{"compound": "Pb2ZnSnTe4", "space_group": "R-3m", "method": "DFT-PBEsol", "lowest zone-center optical phonon frequency (negative if imaginary) [1/cm]": 20.76}
{"compound": "cubic MgZnIn", "space_group": "F-43m", "system": "constrained to the MgAuIn lattice", "method": "DFT-r2SCAN", "lowest zone-center optical phonon frequency (negative if imaginary) [1/cm]": 135.2, "electron-phonon coupling strength λ": 0.346, "electron mean free path (EMFP) at room temperature [nm]": 17.30}